{"compound": "wurtzite aluminum nitride", "system": "Ge atom occupying an Al lattice site next to a native N interstitial (Ge_Al–N_i), charge +1, spin 1/2, about Cs symmetry, nucleus: N with 1 N at 1.34 Å, 1 Ge at 1.83 Å and 1 Al at 1.88 Å, part of the defect and with the most spin", "method": "r2SCAN on HSE06 geometries", "e²Qq/h (¹⁴N) [MHz]": -2.67, "net unpaired spin inside the atomic Voronoi polyhedron [electrons]": 0.555}
{"compound": "hexagonal boron nitride", "system": "Be atom occupying a B lattice site next to a Si atom occupying a B lattice site (Be_B–Si_B), at the measured lattice, charge +1, spin 1/2, about C1 symmetry, nucleus: N with 3 B at 1.43 to 1.46 Å, 2.44 Å from the atom with the most spin", "method": "r2SCAN on HSE06 geometries", "e²Qq/h (¹⁴N) [MHz]": -0.58, "net unpaired spin inside the atomic Voronoi polyhedron [electrons]": 0.050}
{"compound": "wurtzite gallium nitride", "space_group": "P6_3mc", "system": "Mn atom occupying a Ga lattice site next to a vacant Ga site (Mn_Ga–Va_Ga), charge -2, spin 3/2, about Cs symmetry, nucleus: N with 1 Mn at 1.72 Å and 2 Ga at 1.94 Å, 1.72 Å from the atom with the most spin", "method": "r2SCAN on HSE06 geometries", "remark": "may be spin-contaminated", "e²Qq/h (¹⁴N) [MHz]": -0.79, "net unpaired spin inside the atomic Voronoi polyhedron [electrons]": -0.216}